DFT results

At the harmonic transition-state theory on r2SCAN+rVV10//rev-vdW-DF2 level, the elementary step MoO₂I₂* + * → MoO₂I* + I* on Mo(321) (remark: the same calculation in rev-vdW-DF2 missed its lab check on barriers; it probably has a faster way to split) shows a log10 of the forward rate constant in s⁻¹ (200 °C) of 10.9, a log10 of the forward rate constant in s⁻¹ (300 °C) of 11.2, a log10 of the forward rate constant in s⁻¹ (400 °C) of 11.4, a log10 of the backward rate constant in s⁻¹ (300 °C, per site at unit coverages) of 9.4 and a log10 of the reaction probability per collision from the gas (300 °C) of 0.0. At the harmonic transition-state theory on r2SCAN+rVV10//rev-vdW-DF2 level, the surface reaction CH₃NH₂(a) → CH₂NH₂(a) + H(a) on the Si termination of HfSi(210) (unit cell axes b < c < a) (remark: the same calculation in rev-vdW-DF2 missed its lab check on barriers) shows a log10 of the forward rate constant in s⁻¹ (200 °C) of -0.7, a log10 of the forward rate constant in s⁻¹ (300 °C) of 1.6, a log10 of the forward rate constant in s⁻¹ (400 °C) of 3.2, a log10 of the backward rate constant in s⁻¹ (300 °C, per site at unit coverages) of 7.9 and a log10 of the reaction probability per collision from the gas (300 °C) of -1.4. At the harmonic transition-state theory on r2SCAN+rVV10//rev-vdW-DF2 level, the reaction cyclo[C(C(C)(CH3))CHCHC(CH2)CHCH]* + O* → cyclo[C(C(C)(CH3))CHCHC(CH)CHCH]* + OH* on Ru(10-11) (remark: the same calculation in rev-vdW-DF2 missed its lab check on barriers) shows a log10 of the forward rate constant in s⁻¹ (200 °C, per site at unit coverages) of -0.6, a log10 of the forward rate constant in s⁻¹ (300 °C, per site at unit coverages) of 1.8, a log10 of the forward rate constant in s⁻¹ (400 °C, per site at unit coverages) of 3.4 and a log10 of the backward rate constant in s⁻¹ (300 °C, per site at unit coverages) of 5.5. At the harmonic transition-state theory on RPBE//rev-vdW-DF2 level, formation of cyclo[CH₂CHCHCHCHCHCHCH]* and H* from cyclo[CH₂CHCHCH₂CHCHCHCH]* on the Cu(111) facet (remark: the reactant is unbound in this method, so this means little) shows a log10 of the forward rate constant in s⁻¹ (200 °C) of 8.5, a log10 of the forward rate constant in s⁻¹ (300 °C) of 9.4 and a log10 of the forward rate constant in s⁻¹ (400 °C) of 10.1. At the harmonic transition-state theory on r2SCAN+rVV10//rev-vdW-DF2 level, the reaction Al(C2H5)Cl* → Al(C2H5)* + Cl* on Al/Rh-terminated RhAl(110) (remark: the same calculation in rev-vdW-DF2 missed its lab check on barriers) shows a log10 of the forward rate constant in s⁻¹ (200 °C) of 12.4, a log10 of the forward rate constant in s⁻¹ (300 °C) of 12.5, a log10 of the forward rate constant in s⁻¹ (400 °C) of 12.5 and a log10 of the backward rate constant in s⁻¹ (300 °C, per site at unit coverages) of 11.5. According to harmonic transition-state theory on rev-vdW-DF2, the elementary step MoI₄* + SiCl₃* → MoI₃* + SiCl₃I* on Si-terminated tetragonal MoSi₂(112) (remark: this method missed its lab check on barriers; the surface itself rearranges; only an estimate, as no saddle converged) has a log10 of the forward rate constant in s⁻¹ (200 °C, per site at unit coverages) of 0.3, a log10 of the forward rate constant in s⁻¹ (300 °C, per site at unit coverages) of 2.4, a log10 of the forward rate constant in s⁻¹ (400 °C, per site at unit coverages) of 3.9 and a log10 of the backward rate constant in s⁻¹ (300 °C, per site at unit coverages) of -0.3. According to harmonic transition-state theory on r2SCAN+rVV10//rev-vdW-DF2, the loss of the Cl ligand (Al(acac)Cl* → Al(acac)* + Cl*) over Al/Sc-terminated Al₃Sc(111) (acac: acetylacetonate) (remark: the same calculation in rev-vdW-DF2 missed its lab check on barriers; an earlier saddle may be higher) has a log10 of the forward rate constant in s⁻¹ (200 °C) of 8.5, a log10 of the forward rate constant in s⁻¹ (300 °C) of 9.3, a log10 of the forward rate constant in s⁻¹ (400 °C) of 9.9 and a log10 of the backward rate constant in s⁻¹ (300 °C, per site at unit coverages) of 10.1. At the harmonic transition-state theory on rev-vdW-DF2 level, the reaction MoCp(NH)* + H* → Mo(NH)* + CpH* on Mo/N-terminated β-Mo2N(001) (remark: this method missed its lab check on barriers; the saddle is only one stage's, and another may be higher; the barrier may be too low, as DFT didn't follow the whole path; DFT didn't follow the whole path; the saddle is mainly another motion than the bond's breaking) shows a log10 of the forward rate constant in s⁻¹ (200 °C, per site at unit coverages) of -13.4, a log10 of the forward rate constant in s⁻¹ (300 °C, per site at unit coverages) of -8.8 and a log10 of the forward rate constant in s⁻¹ (400 °C, per site at unit coverages) of -5.5.